Computed values

amorphous SiO2 with 4.1 OH per nm², reaction O-H* + AlMe3 → O-AlMe2* + CH4 (AlMe3 = trimethylaluminium) at a full inhibitor layer of (dimethylamino)trimethylsilane (bound by SiMe3(NMe2) + H* → SiC3H9* + C2H7N; 2.8 per nm²), less one molecule per cell,, 1.45 nm² cell, gas at 10 Pa by transition-state theory on rev-vdW-DF2//r2SCAN+rVV10 (remark: not checked against measurements; one patch of a glass that a learned potential made; the slab has a lower form; with estimated vibrations) → log10 of the net rate per site in s⁻¹ at 150 °C, ignoring competing reactions -0.7, log10 of the net rate per site in s⁻¹ at 250 °C, ignoring competing reactions -0.9, log10 of the net rate per site in s⁻¹ at 350 °C, ignoring competing reactions -1.1
amorphous Al2O3 film surface with an areal OH density of 7.2/nm², reaction O-H* + MoO2Cl2 → O-MoO2Cl* + HCl at a full inhibitor layer of hexanethiol (bound by HexSH + OH* → C6H13S* + H2O; 4.5 per nm²), less one molecule per cell,, lateral cell area 1.11 nm², under 10 Pa of gas by transition-state theory on HSE06-D3(BJ)//r2SCAN+rVV10 (remark: not checked against measurements; from a constrained structure, not a true saddle; one patch of a glass that a learned potential made; the separated products may be too high; the slab has a lower form; with estimated vibrations) → log10 of the net rate per site in s⁻¹ at 250 °C, ignoring competing reactions -4.1, log10 of the net rate per site in s⁻¹ at 400 °C, ignoring competing reactions -3.2, log10 of the net rate per site in s⁻¹ at 550 °C, ignoring competing reactions -2.6
bare Mo(110), reaction SiMe3Cl → SiMe3* + Cl* (SiMe3Cl = chlorotrimethylsilane), 1.12 nm² cell, gas at 10 Pa by transition-state theory on rev-vdW-DF2//r2SCAN+rVV10 (remark: this method missed its lab check on sticking probabilities) → log10 of the net rate per site in s⁻¹ at 150 °C, ignoring competing reactions 3.7, log10 of the net rate per site in s⁻¹ at 250 °C, ignoring competing reactions 3.1, log10 of the net rate per site in s⁻¹ at 350 °C, ignoring competing reactions 2.7, log10 of the net rate per site in s⁻¹ at 450 °C, ignoring competing reactions 2.2
clean tungsten (110) surface, reaction Hf(NMe2)4 → Hf(NMe2)3* + NMe2* (Hf(NMe2)4 = tetrakis(dimethylamido)hafnium) at a full inhibitor layer of butanal (bound by butanal → C4H7O* + ½ H2; 4.0 per nm²), less one molecule per cell,, lateral cell area 1.48 nm², under 10 Pa of gas by transition-state theory on rev-vdW-DF2//r2SCAN+rVV10 (remark: not checked against measurements; the product can fall back, so it assumes a further step that takes 1 s; with estimated vibrations) → log10 of the net rate per site in s⁻¹ at 150 °C, ignoring competing reactions -9.8, log10 of the net rate per site in s⁻¹ at 250 °C, ignoring competing reactions -11.7, log10 of the net rate per site in s⁻¹ at 350 °C, ignoring competing reactions -13.0
amorphous HfO2 film surface with an areal OH density of 6.7/nm², reaction [C2F3O2]* + Hf(NMe2)4 → NMe2* + [C2F3O2]Hf(NMe2)3* (Hf(NMe2)4 = tetrakis(dimethylamido)hafnium) at a full inhibitor layer of CF3COOH (bound by CF3COOH + OH* → C2O2F3* + H2O; 4.2 per nm²), less one molecule per cell,, lateral cell area 1.19 nm², under 10 Pa of gas by transition-state theory on optB88-vdW//r2SCAN+rVV10 (remark: not checked against measurements; from a constrained structure, not a true saddle; in the adsorbed product the ligand only bridges to the surface; one patch of a glass that a learned potential made; the constraint may raise the top; the product can fall back, so it assumes a further step that takes 1 s; with estimated vibrations) → log10 of the net rate per site in s⁻¹ at 150 °C, ignoring competing reactions -13.1, log10 of the net rate per site in s⁻¹ at 250 °C, ignoring competing reactions -14.5, log10 of the net rate per site in s⁻¹ at 350 °C, ignoring competing reactions -15.5
bare TiN(100), reaction Ru(tmm)(CO)3 → Ru(tmm)(CO)2* + CO* (Ru(tmm)(CO)3 = tricarbonyl(trimethylenemethane)ruthenium) at a full inhibitor layer of 3-hexyne (bound by hexyne → C6H9* + ½ H2; 2.8 per nm²), 1.78 nm² cell, gas at 10 Pa by transition-state theory on rev-vdW-DF2//r2SCAN+rVV10 (remark: not checked against measurements; from a constrained structure, not a true saddle; its electronic state is in doubt; the product can fall back, so it assumes a further step that takes 1 s; with estimated vibrations) → log10 of the net rate per site in s⁻¹ at 150 °C, ignoring competing reactions -21.8, log10 of the net rate per site in s⁻¹ at 250 °C, ignoring competing reactions -20.2, log10 of the net rate per site in s⁻¹ at 350 °C, ignoring competing reactions -19.1
clean ruthenium (0001) surface, reaction RuCp2 → C10H9Ru* + H* (by C-H scission; RuCp2 = bis(cyclopentadienyl)ruthenium) at a full inhibitor layer of (dimethylamino)trimethylsilane (bound by SiMe3(NMe2) → SiC5H14N* + ½ H2; 1.9 per nm²), less one molecule per cell,, lateral cell area 1.57 nm², under 10 Pa of gas by transition-state theory on optB88-vdW//r2SCAN+rVV10 (remark: not checked against measurements; other bonds change too; the inhibitors move aside, over an unknown barrier; with estimated vibrations) → log10 of the net rate per site in s⁻¹ at 150 °C, ignoring competing reactions 4.2, log10 of the net rate per site in s⁻¹ at 250 °C, ignoring competing reactions 4.2, log10 of the net rate per site in s⁻¹ at 350 °C, ignoring competing reactions 4.1
amorphous Si3N4, surface groups: 4.3 NH2/nm² + 4.3 NH/nm², reaction [C2H3O2]* + HfCpCl3 → Cl* + [C2H3O2]Hf(C5H5)Cl2 (HfCpCl3 = trichloro(cyclopentadienyl)hafnium) at a full inhibitor layer of acetic acid (bound by AcOH + NH2* → C2H3O2* + NH3; 4.3 per nm²), less one molecule per cell,, lateral cell area 1.16 nm², under 10 Pa of gas by transition-state theory on HSE06-D3(BJ)//r2SCAN+rVV10 (remark: not checked against measurements; its edge-sharing tetrahedra may be unusually reactive; one patch of a glass that a learned potential made; the slab has a lower form; with estimated vibrations) → log10 of the net rate per site in s⁻¹ at 150 °C, ignoring competing reactions -12.7, log10 of the net rate per site in s⁻¹ at 250 °C, ignoring competing reactions -8.5, log10 of the net rate per site in s⁻¹ at 350 °C, ignoring competing reactions -7.5
4H-SiC(0001), with one H on each top Si atom, reaction Si-H* + HfCl4 → Si-Cl* + HfHCl3, 0.98 nm² cell, gas at 10 Pa by transition-state theory on rev-vdW-DF2//r2SCAN+rVV10 (remark: this method missed its lab check on sticking probabilities; on the hexagonally stacked one of this polytype's two terraces; other bonds change too) → log10 of the net rate per site in s⁻¹ at 150 °C, ignoring competing reactions -16.4, log10 of the net rate per site in s⁻¹ at 250 °C, ignoring competing reactions -13.4, log10 of the net rate per site in s⁻¹ at 350 °C, ignoring competing reactions -11.3, log10 of the net rate per site in s⁻¹ at 450 °C, ignoring competing reactions -9.7
chlorine-passivated Si0.5Ge0.5(100)-(2×1) surface with a single Cl on every dimer atom, reaction Cl* + SiH3Me → H* + SiH2MeCl (SiH3Me = methylsilane), lateral cell area 1.22 nm², under 10 Pa of gas by transition-state theory on rev-vdW-DF2//r2SCAN+rVV10 (remark: this method missed its lab check on sticking probabilities; one random arrangement of the alloy) → log10 of the net rate per site in s⁻¹ at 150 °C, ignoring competing reactions -11.1, log10 of the net rate per site in s⁻¹ at 250 °C, ignoring competing reactions -8.8, log10 of the net rate per site in s⁻¹ at 350 °C, ignoring competing reactions -7.2, log10 of the net rate per site in s⁻¹ at 450 °C, ignoring competing reactions -6.1
amorphous TiO2 with 4.1 OH per nm², reaction C5H13O2Si* + H2O → C5H14O3Si + H* at a full inhibitor layer of trimethoxy(propyl)silane (bound by Si(nPr)(OMe)3 + H* → SiC5H13O2* + CH4O; 2.0 per nm²), 1.46 nm² cell, gas at 10 Pa by transition-state theory on r2SCAN+rVV10 (remark: this method missed its lab check on layers' densities and losses; one patch of a glass that a learned potential made; the loss may only thin the layer; the reference surface relaxed to a lower form) → log10 of the net rate per site in s⁻¹ at 150 °C, ignoring competing reactions -9.7, log10 of the net rate per site in s⁻¹ at 250 °C, ignoring competing reactions -8.0, log10 of the net rate per site in s⁻¹ at 350 °C, ignoring competing reactions -6.8, log10 of the net rate per site in s⁻¹ at 450 °C, ignoring competing reactions -5.9